Simulation summary

Task: estimate the rev-vdW-DF2 result for the band of the wag of CH2 bonded to two C (mixed with the C-C stretch of CH2 bonded to two C; C-C stretch of CH bonded to two C and Ir; the lower in wavenumber of 2 such; one mode per cell) at the reacting site after the step O-H* + Ir(MeCp)(chd) → O-Ir(chd)* + MeCpH (chd = 1,3-cyclohexadiene) on (101)-oriented alpha-cristobalite SiO2 with 4.9 Q3 Si-OH surface sites per nm² (A_cell = 1.6 nm²) (remark: such values missed their lab check in r2SCAN+rVV10; the product may have lower forms).
Answer: harmonic wavenumber 1251 cm-1